{"formula": "SnGeSi2O8", "sg": "P1", "xc": "LDA", "remark": "doubtful: it includes the strain energy of another functional's geometry", "mixing enthalpy with respect to P21 GeSiO4 and P21 SnSiO4 [meV per atom]": 2.328}